Calculated properties

HSE06+D3(BJ)//r²SCAN+rVV10 run on 4-atom Rh nanocluster on the clean surface of hexagonal La2O3, (0001) orientation, lowest-lying isomer found, unreacted with the support (remark: the same calculation in r2SCAN+rVV10 missed its lab check; the program warned about an electronic state) finished: energy per atom to break the cluster up completely into isolated adatoms on the surface = 0.94 eV, cluster binding energy per atom with respect to atoms in vacuum (> 0 if bound) = 3.08 eV, binding energy relative to separate adsorbed clusters of 2 and 2 atoms (positive if bound) = 2.30 eV
PBE0-D3(BJ) on r²SCAN+rVV10 geometries run on SnO2 with an amorphous structure, reaction Sn-O + HBr → Sn-Br + H-O of one molecule with one Sn-O bond, single reaction site picked for a low TS: breaking bond 1.93 Å, first shell of attacked Sn 5 O, first shell of leaving O 2 Sn, angle at leaving atom 128° (remark: a learned potential made the glass; the molecule falls apart with no barrier; the attacked bond doesn't fully break) finished: computed supercell band gap at Γ in the product state = 2.50 eV
CCSD(T)//ωB97X-D3(BJ) run on gaseous HfH4, name: hafnium tetrahydride finished: electron affinity E(optimized neutral) − E(optimized anion) = 0.47 eV
r²SCAN run on alpha-alumina (R-3c), substitutional As on the O site (As_{O}), N↑ − N↓ equivalent to 1 μB at q = 0 and 0 μB at q = -1 (remark: such energies were too low in their lab check) finished: photon energy of vertical emission on electron capture at charge 0, if radiative = 2.08 eV, vertical excitation energy from the defect level to the CBM, initial charge state -1 = 4.37 eV, vertical emission energy for radiative hole capture at charge state -1 = 2.78 eV, vertical optical ionization energy, hole to the valence band, initial charge state 0 = 5.07 eV
RPBE run on W substituting for Cu at the (112)[1-10] symmetric tilt grain boundary in θ-CuAl2, one solute atom per 0.83 nm² (remark: not checked against measurements; the fracture surfaces are metastable) finished: Rice-Wang change in work of separation per solute atom, solute left in its as-cleaved position (negative if embrittling) = 1.00 eV
PBEsol on HSE06 geometries run on monoclinic HfO2 (P21/c), C on O's site next to In on Hf's site, charge 0, spin 1/2, on the O site with 3 Hf at a mean 2.08 Å, about C1 symmetry, nucleus: O with 4 Hf at 2.12 to 2.26 Å, 2.64 Å from the atom with the most spin finished: isotropic ¹⁷O HFCC = -10.4 MHz, anisotropic part b of the ¹⁷O hyperfine interaction (A∥ = a_iso + 2b) = -3.40 MHz, CQ(¹⁷O) = -0.76 MHz, net spin within the atom's Voronoi cell = 0.025 electrons
HSE06 run on β-gallium oxide, Sn–vacancy defect pair (Sn_{Ga}–V_{Ga}), charge 0, spin 1, on the Ga site with 4 O at a mean 1.84 Å and the Ga site with 4 O at a mean 1.84 Å, about C2h symmetry, nucleus: Ga with 4 O at 1.82 to 1.86 Å, 4.28 Å from the atom with the most spin, mean of 2 alike (remark: the isotropic part lacks core polarization) finished: principal value of A(⁶⁹Ga) closest to zero = -1.84 MHz, middle principal value of A(⁶⁹Ga) by magnitude = -2.17 MHz, largest-magnitude principal value of the ⁶⁹Ga hyperfine tensor = -2.30 MHz
HSE06 on r²SCAN geometries run on amorphous Ga-Zn mixed oxide with a molar Ga-to-Zn ratio of 2:1, O atom (bonded to 1 Ga and 2 Zn; 2.95 Å from the defect) at an O vacancy (charge 0; the missing O was bonded to 2 Ga and 1 Zn; nearest metals Ga at 1.2 Å, Ga at 1.5 Å, Zn at 2.7 Å, Ga at 3.5 Å and Zn at 3.6 Å) (remark: such values missed their lab check; a learned potential made the glass; includes a lasting rearrangement of the glass) finished: C_Q(¹⁷O) = 4.72 MHz
r²SCAN-D4//ωB97X-D3(BJ) run on the gas-phase protolysis VCl4 + HN(CH3)2 → V(N(CH3)2)Cl3 + HCl (remark: the same calculation in ωB97M-V missed its lab check on activation energies) finished: enthalpy of the doublet transition state relative to the separated reactants at 298 K = 7.9 kJ/mol
ωB97M-V/SMD//B3LYP-D4 run on aqueous cleavage of the Si-O bond of Si(OSiH3)2(CH3)-OSiH3 (a cluster model of a low-k organosilicate) by water (helped by acetic acid), 3 extra explicit H2O, [etchant] = 1 M, associative pathway (remark: this method missed its lab check; the change with temperature is unreliable) finished: Gibbs energy of activation at 80 °C taken as the largest increase from the reactants or any preceding minimum = 108.7 kJ/mol, common logarithm of the transition-state theory (TST) rate per bond per second in 1 molar etchant at 80 °C = -3.2
HISS + transition-state theory with a kT/h prefactor run on intact Si–O bond close to the SiO2/polar-face GaN interface, 1.3 Å into the amorphous SiO2 from interface 1, the Ga face, (0001), of GaN against SiO2, total charge 0, reaction: among the atoms of Si-O + HCl, a step that breaks O-H and forms O-H (remark: one path at one site in one model; a more direct path may be much lower; not checked against measurements) finished: log10 of the zero-point-energy-corrected forward reaction frequency in Hz (s⁻¹) at 125 °C = 0.4, log10 of the zero-point-energy-corrected forward reaction frequency in Hz (s⁻¹) at 400 °C = 5.7, log10 of the ZPE-corrected reverse rate constant in s⁻¹ at 125 °C = -3.0, log10 of the ZPE-corrected reverse rate constant in s⁻¹ at 400 °C = 3.7
r²SCAN-D4/SMD//B3LYP-D4 run on oxidation of the Si-Si bond in the silicon cluster model SiF3-SiH3 by H2SO5 in aqueous solution, multi-step oxidation pathway, 3 extra explicit waters, 1 mol L⁻¹ pre-associated etchant (remark: this method missed its lab check; the change with temperature is unreliable) finished: log10 of the reaction rate per bond in 1/s from the Eyring equation at 80 °C with the preassociated etchant complex at 1 M = 4.3, log10 of the reaction rate per bond in 1/s from the Eyring equation at 130 °C with the preassociated etchant complex at 1 M = 4.2
RPBE//rev-vdW-DF2 run on reaction Al(CH3CH(CH2)CH3)(EtCp)* → Al(CH3CH(CH2)CH3)* + (EtCp)* on Al-terminated NiAl(100) (remark: this method puts whole depositions too far uphill; an adsorbate's ring lies on the surface, and has nearly left its metal) finished: ΔE of reaction with adsorbates at infinite separation = -1.50 eV
PBEsol (partly with r²SCAN force constants) + T-matrix and Boltzmann transport run on ZnTe (F-43m), B on Zn's site, charge +1, no free-carrier scattering, 1e20 defects/cm³ (remark: the same calculation in r2SCAN missed its lab check on dopants that give free carriers; the defect's scattering is probably a little low) finished: average rate of phonon scattering by defects at 0.5 THz from bond-stiffness changes alone = 0.050 ns⁻¹, average rate of phonon scattering by defects at 1 THz from bond-stiffness changes alone = 2.1 ns⁻¹, average rate of phonon scattering by defects at 1.5 THz from bond-stiffness changes alone = 24 ns⁻¹, average rate of phonon scattering by defects at 2 THz from bond-stiffness changes alone = 56 ns⁻¹
r²SCAN on r²SCAN+rVV10 geometries run on Co(0001) (clean surface), surface Co atom (bonded to 9 Co, and to C and Ga of the adsorbate; 0.2 Å above the adsorbate-free surface's top heavy atom) beside intact adsorbed GaMe3, at a coverage of 1.19/nm² (remark: at best metastable, as a reacted form is lower) finished: Co Bader charge (ground state) = 0.08 e, q_Bader(Co) with the core hole (hole charge included) = -0.01 e, Co local magnetic moment (spin part, ground state) = 1.77 μB, on-site spin magnetic moment μs of Co (XPS final state, with core hole) = 0.48 μB
RPBE//r²SCAN+rVV10 run on amorphous Si3N4 with 4.3 NH2 and 4.3 NH per nm², etch step (*N)2SiF2 + HF(g) + H2O(g) → (*N)SiF3 + *NH + H2O(g) (HF breaking the Si-N back bond, with H2O as the proton's relay; once the site has reacted with 1 HF), at the Si that starts bonded to F at 1.59, F at 1.61, N at 1.73 and N at 1.75 Å, whose 1.73 Å bond breaks, 1.16 nm² cell (remark: not checked against measurements; a proton is already shared or passed in the adsorbed state; one patch of a glass that a learned potential made; one site of one small amorphous model; the surface is metastable, as it has a lower form) finished: energy change on co-adsorbing the two unreacted molecules (negative means bound) = -0.49 eV
r²SCAN+rVV10 on rescaled PBEsol geometries run on hexagonal ruthenium (Ru) (P63/mmc), solute element Mn at the (0001)-oriented free surface, terrace adsorption of atomic Mn at the hcp hollow, line density 1/(8.1 Å) parallel to the close-packed B ledge (triangular riser), unreconstructed (01-19) vicinal face, terraces of mean width 10.5 Å bounded alternately by A and B ledges (remark: relaxed with another moment than this method's; this functional magnetizes the slab) finished: local magnetic moment on Mn = 4.1 μB
HSE06-D3(BJ) on r²SCAN+rVV10 geometries run on a parallel bilayer of CdBr2 in AbC BcA stacking, sites lettered from the bottom, anions in capitals (remark: not checked against measurements; sensitive to the layer spacing, which this method didn't relax) finished: energy difference ΔE from the AbC AbC configuration = 2.48 meV per unit cell
r²SCAN ΔSCF on r²SCAN+rVV10 geometries run on Mo(110) (clean surface), surface Mo atom (bonded to H and 10 Mo, and to C of the adsorbate; level with the adsorbate-free surface's top heavy atom) beside reacted Hf(MeCp)2Me(OMe) (rearranged), at a coverage of 0.65/nm² (remark: its lab check passed, but had no case like this; other products may be lower) finished: EB(Mo 3d5/2) (EF = 0, calibrated to one experimental line) = 227.74 eV, ΔEB(Mo 3d5/2) relative to the substrate line = -0.16 eV, initial-state contribution to the Mo 3d5/2 core-level shift relative to the substrate peak = -0.05 eV, Mo 3d5/2 XPS shift due to final-state effects, measured from the substrate's own peak = -0.11 eV
HSE06 run on Si-site vacancy close to the interface of a HfO2/SiO2 bilayer on Si(110), 6.5 Å into the Si from interface 1 (upper Si(110) face against SiO2), 4 Si-bonded site, EF at VBM(Si), Si reservoir (remark: one site in one model; not checked against measurements) finished: E^f (q = -2) = 5.28 eV
RPBE//rev-vdW-DF2 run on MoP(PF3)2* → Mo(PF3)2* + P* on the Mo/N-terminated β-Mo2N(001) surface (remark: the saddle has no imaginary mode on a rigid slab) finished: activation energy from the adsorbed reactant = 0.25 eV
r²SCAN run on polar orthorhombic (Pca21) ZrO2 with La on 3.12% of the cation sites and H on 1.56% of the anion sites, stress-free, one quasi-random Zr31LaO63H cell (remark: not checked against measurements) finished: a-axis lattice constant = 5.298 Å, lattice constant b = 5.089 Å, lattice parameter c = 5.116 Å
LAK on r²SCAN geometries run on amorphous In-Ga-Zn-O (In:Ga:Zn = 2:3:1), Ga atom (bonded to 5 O; to 4 O without the defect; 2.52 Å from the defect) at interstitial H (charge +1; as a hydroxyl; nearest metals Ga at 2.5 Å, In at 2.6 Å, In at 2.8 Å, In at 2.8 Å and In at 3.1 Å) (remark: such values missed their lab check; a learned potential made the glass) finished: gallium-71 quadrupolar coupling C_Q = -23.5 MHz
r²SCAN+rVV10 run on (11-20)-plane 180° domain wall of wz-Al0.083In0.917N, armchair domain wall, single random-alloy snapshot (240 sites) finished: unit-cell parameter a in the single-domain state = 3.498 Å, single-domain lattice constant c = 5.647 Å
r²SCAN+rVV10 run on lone W adatom on the Pb-alloyed Ta(110) surface, with Pb in 25% of top-layer sites (remark: the added element's arrangement is assumed) finished: nearest-neighbour distance to Ta at the saddle point for the most facile hop = 2.34 Å, height above the topmost atom of the clean surface at the saddle point of the lowest-barrier hop = 0.95 Å, atoms-in-molecules (AIM) charge at the saddle point of the minimum-barrier hop = -0.32 e, Hirshfeld spin moment (absolute value) of the diffusing adatom at the top of the lowest hopping barrier = 0.00 μB
HSE06 on r²SCAN geometries run on amorphous In-Ga mixed oxide with a molar In-to-Ga ratio of 1:2, In atom (neighbours O at 2.08, 2.10, 2.14, 2.17 and 2.34 Å; nearest metal Ga at 2.98 Å; 2.14 Å from the defect) at an O vacancy (charge +2; the missing O was bonded to 2 In and 1 Ga; nearest metals Ga at 2.0 Å, In at 2.1 Å, In at 2.5 Å, In at 3.0 Å and In at 3.2 Å) (remark: such values missed their lab check, which had only other elements; a learned potential made the glass) finished: ¹¹⁵In nuclear quadrupole coupling constant (C_Q) = 326 MHz, electric-field-gradient (EFG) asymmetry η = 0.24
GGA-PBEsol run on perovskite CaTiO3/CaHfO3 (111) superlattice, 2/2 period, free-standing, monoclinic Pc, apc ≤ bpc ≤ cpc (remark: the same calculation in PBEsol on the r2SCAN+rVV10 structure missed its lab check) finished: optical dielectric constant along the a axis = 5.23, optical dielectric constant along the b axis = 5.27, cc component of the high-frequency dielectric tensor ε∞ = 5.27
HSE06 run on C on Si's site near the interface of nitrided SiO2 on the polar faces of 4H-SiC, 1.9 Å into the amorphous SiO2 from interface 2, the C face, (000-1), of 4H-SiC against nitrided SiO2, at a site bonded to 4 O (remark: one site in one model) finished: net spin polarization N↑ − N↓ in charge state +1 = 1 μB, closest-neighbor bond length of the C atom, to O, charge state +1 = 1.274 Å, Q(C) from IAO analysis, charge state +1 = 0.82 e, largest local magnetic moment by Hirshfeld analysis, on C, charge state +1 = 0.57 μB
LC-ωPBE run on Si dangling bond back-bonded to two Si and one O near the interface of the Hf0.5Zr0.5O2/SiO2/Si(001) stack, 0.6 Å into the Si from interface 1, the upper (001) face of Si against SiO2, total charge 0, reaction: Si• + H2 → Si-H + H (remark: one path at one site in one model; the same calculation in HSE06 missed its lab check) finished: reaction energy for infinitely separated reactants and products = 0.89 eV
LAK ΔSCF on r²SCAN geometries run on amorphous In-Ga-Zn-O (In:Ga:Zn = 4:2:3), O atom (of those within 4 Å) whose 1s level changes most at an O vacancy holding two H (charge 0) (remark: not checked against measurements; a learned potential made the glass) finished: O 1s XPS binding-energy shift from the element's mean in the defect-free film (6-site average) = -0.46 eV, lowest O 1s core-level shift among 6 sites, relative to the mean O 1s binding energy of the defect-free film = -0.73 eV, O 1s binding energy minus its mean over O atoms in the defect-free film, highest of 6 sites = 0.06 eV, 1σ spread of the O 1s core-level binding-energy shift over 6 sites = 0.31 eV
HSE06 run on O vacancy near the interface of ZrO2/SiO2 on the (001) surface of Si, 2.8 Å into amorphous ZrO2 from interface 3 (the second SiO2/ZrO2 interface), site bonded to 4 Zr (remark: one site in one model; the glass itself may hold the carrier; the defect moves or rebonds away from this site; a lower structure may be missing; this method missed its lab check; includes rebonding) finished: configuration coordinate displacement ΔQ for the +2/0 transition = 14.0 amu^½ Å
GGA-PBEsol run on Ir(111) (clean), band of the C-H stretch of CH bonded to two C and Ir (the higher in wavenumber of 2 such; 4 modes per cell) at the reacting site before the step C5H5* + H* → CpH (earlier: CpH dissociates at a bond to H), cell area 1.0 nm² (remark: such values missed their lab check in r2SCAN+rVV10) finished: intensity-weighted centroid of the harmonic frequencies = 3107 cm⁻¹